First-principles data

## MnS (space group I-4m2)
SevenNet-0 (machine-learned potential) results
remark: doubtful
highest zone-center phonon frequency of the computed cell: 273.3 cm^-1